1. Cu$_{3}$AgCd$_{2}$Ge$_{2}$Se$_{4}$Te$_{4}$ (P1): HSE06 mixing enthalpy with respect to C2 Ag$_{2}$CdGeSe$_{2}$Te$_{2}$ and C2 Cu$_{2}$CdGeSe$_{2}$Te$_{2}$ 3.954 meV per atom
2. CuAgCdGeSe$_{2}$Te$_{2}$ (P1): LDA (remark: doubtful: it includes the strain energy of another functional's geometry) mixing enthalpy with respect to C2 Ag$_{2}$CdGeSe$_{2}$Te$_{2}$ and C2 Cu$_{2}$CdGeSe$_{2}$Te$_{2}$ -1.233 meV per atom